When the (1 1 0) facet of K<sub>2</sub>Se<sub>3</sub> [Cmc2<sub>1</sub>] (12.0 Å film) is calculated with LDA, the average distance from each atom to its closest neighbor is 2.709 angstrom, the film thickness (nucleus to nucleus) is 11.06 angstrom and the shortest interatomic distance is 2.373 angstrom.

When Co substituting for Ir in A15 Ti3Ir [Pm-3n] (1 in 8) is calculated with PBEsol, the D(E) averaged from about 0.4 eV below to about 0.4 eV above E<sub>F</sub> is 1.288 states/eV per atom.

When the (11-20) surface of Si2CGe [R3m] (3.5 Å film) is calculated with revPBE, the calculated smallest direct gap is 0.894 eV.

We ran PBE+D3 on the neutral In<sub>Te</sub> defect in In<sub>2</sub>Ga<sub>2</sub>Se<sub>3</sub>Te [P3m1] (32-atom cell) and found that its largest local magnetic moment (spin contribution) is 0.152 μ_B.

We ran PBEsol on a sheet of Cu4SO3 and found that its calculated bandgap is 0.0 eV.

We ran PBEsol on the (1 1 0) facet of alpha-WB [I4<sub>1</sub>/amd] (6.6 Å film) and found that its surface formation energy is 2.7 J/m^2.

When Ba<sub>2</sub>SrSn<sub>3</sub>O<sub>9</sub> [P-3m1] is calculated with HSE06@PBE, the calculated bandgap is 2.3 eV.

We ran PBE on NiCuAl [P3m1] and found that its volume is 13 Å3/atom.